{"formula": "4H-SiC", "sg": "P63mc", "case": "C on Si's site next to O on C's site, 4H polytype, charge +1, Cs symmetry, local vibrational mode: the highest of 3, mostly of atoms other than the defect's C and O, in a phonon gap", "xc": "r2SCAN", "share of the mode's kinetic energy (on a C 1.58 Å from the defect's C, the lower in share of 2 such)": 0.02}